Simulation summary

Formula	Space group	Case	Functional	Density of electronic states g(E) within roughly 0.4 eV on either side of the Fermi level [states/eV per atom]
O5 Ru1 W1	#51	phosphorus-on-oxygen substitution (next to 2 Ru), substitution level 1/20	PBEsol	0.269